When Ga₂SbAs (P1) (Cm order with 58% unlike pairs) is calculated with GGA-PBEsol, the ΔE vs. P3m1 order is -5.763 meV/atom.